## the reaction NH3* → NH2* + H* on Ru(10-15) precovered with 2.2 tmm per nm², 1.35 nm² cell, tmm: trimethylenemethane
RPBE//rev-vdW-DF2 results
remark: the layer has a lower arrangement that the search missed; counts from the reactant's rearranged layer; the top may be too high, as its layer is in a higher form than the reactant's; the search may have missed a lower arrangement of the layer; any barrier to entering the layer is left out
energy of the transition state relative to the gas-phase reactant: 0.14 eV

## the reaction (CH3)3CNH2* → CH3C(CH2)(CH3)NH2* + H* on Mo(110) precovered with 10.7 O per nm², 1.12 nm² cell
rev-vdW-DF2 results
remark: this method missed its lab check on clean surfaces' barriers; the layer has a lower arrangement that the search missed; the layer rearranges into a higher form than its reference, and a lower one may exist; any barrier to entering the layer is left out
energy of the transition state relative to the gas-phase reactant: -0.41 eV